Computed values

rhombohedral cobalt metastannate (CoSnO₃) in R3c; r²SCAN+U; avg. spin mag. moment per Co (own + induced): 3 μB
hexagonal Co1 Na6 S4 in P6₃mc; DFT-r2SCAN; avg. spin mag. moment per Co (own + induced): 3 μB
tetragonal half-doped LSMO (SrLaMn₂O₆) in I4̄2m; DFT-r2SCAN; avg. spin mag. moment per Mn (own + induced): 3.49 μB
Cs2LiMoF6 in Fm-3m; r²SCAN+U; avg. spin mag. moment per Mo (own + induced): 3 μB
diaboleite (Pb₂Cu(OH)₄Cl₂); r²SCAN+U+rVV10; avg. spin mag. moment per Cu (own + induced): 1 μB
orthorhombic Co1 Pt3 Y4 in Pmm2; DFT-r2SCAN; avg. spin mag. moment per Co (own + induced): 1.23 μB
C12H24Ca2CoN6O24 in P-1; r²SCAN+U+rVV10; avg. spin mag. moment per Co (own + induced): 3 μB
triclinic Ba1 Co2 F8 Ni1 in P1̄; r²SCAN+U; avg. spin mag. moment per Ni (own + induced): 2 μB; avg. spin mag. moment per Co (own + induced): 3 μB
CoO2 in C2/m; r²SCAN+U+rVV10; avg. spin mag. moment per Co (own + induced): 1 μB
orthorhombic lithium cuprate (Li₂CuO₂) in Immm; r²SCAN+U; avg. spin mag. moment per Cu (own + induced): 1 μB
monoclinic Ca1 F4 Pd1 in P2₁/c; DFT-r2SCAN; avg. spin mag. moment per Pd (own + induced): 2 μB
cubic Cr1 Nb1 O6 Ra2 in Fm3̄m; r²SCAN+U; avg. spin mag. moment per Cr (own + induced): 3 μB